Simulation summary

r2SCAN+U run on Ca2Ni3O8 (space group C2/m) finished: ΔHf = -1.59 eV atom⁻¹
HSE06, of the electrons alone, at long wavelengths run on LaY7O12 (space group C2/c) finished: birefringence magnitude = 0.002, refraction index = 1.894
DFT-r2SCAN run on InGeTaO6 (space group P42nm) finished: high-frequency dielectric constant ε∞ (r2SCAN) = 4.52
DFT-r2SCAN run on La8LuSc5Al2O24 (space group P-1) finished: bulk modulus = 169 GPa
DFT-r2SCAN run on AgBiTi2O6 (space group R3), (01-12) facet (remark: may be polar) finished: surface formation energy = 1.17 J m-2
DFT-r2SCAN run on Ta2WCN2 (space group P3m1) finished: net magnetization = 0.00 μB per atom
r2SCAN, from the optical spectrum run on Cs2Rb4O (space group I4/mmm) finished: ħω_p (Drude) = 2.27 eV
Boltzmann equation in PET-MAD, on a structure that the potential relaxed and DFT didn't run on CsNaGa2Sb7As (space group Pmn21), temperature: 300 finished: off-diagonal fraction κOD/κL at 300 K (phonon Boltzmann transport, MLFF) = 11.38 %, four-phonon scattering fraction for heat-carrying phonons at 300 K (BTE, MLIP) = 13.5 %, thermal-conductivity-weighted median phonon mean free path at 300 K from the BTE with a machine-learning interatomic potential = 7.8 nm, aa component of the lattice thermal conductivity tensor at 300 K (phonon Boltzmann equation, ML interatomic potential) = 1.54 W m⁻¹ K⁻¹, lattice thermal conductivity κb at 300 K from BTE calculations with an ML potential = 0.33 W m⁻¹ K⁻¹, phonon thermal conductivity along the c axis at 300 K from the BTE with an ML potential = 0.33 W m⁻¹ K⁻¹
r2SCAN+rVV10 run on TaRhGe (space group F-43m), (311) facet (remark: may be polar) finished: surface formation energy = 2.86 J m-2
Boltzmann equation in r2SCAN+U, with Ni's mass set to 24.3 run on NiO (space group Fm-3m), temperature: 300, mass of: Ni, mass: 24.3 (remark: without scattering by spins) finished: κ_lat,b(300 K) from r²SCAN+U BTE calculations with the mass of one atomic species changed = 79.23 W m⁻¹ K⁻¹, κph ∥ c (300 K, phonon BTE, r2SCAN+U, mass of one atomic species changed) = 79.23 W m⁻¹ K⁻¹
DFT-r2SCAN run on GaAl6 (space group Pbcm) finished: calculated electronic band gap = 0.00 eV
DFT-PBEsol run on Lu5YN4 (space group R-3m) finished: ΔHf = -1.51 eV atom⁻¹